DFT results

3C-SiC [F-43m], Ga on C's site, charge +1, 2 unpaired electrons, no free-carrier scattering by HSE06 (partly with r2SCAN force constants) + T-matrix and Boltzmann transport (remark: the same calculation in r2SCAN missed its lab check on dopants that give free carriers; the defect's scattering is probably a little low; leaves out scattering by the defect's spin or reorientation; may not be converged in the phonon mesh; rough, as its electronic state depends on the k-points) -> defect concentration n_d that lowers κ_L by 10% at 300 K 1.1e+18 cm⁻³, defect concentration n_d that lowers κ_L by 50% at 300 K 2.9e+19 cm⁻³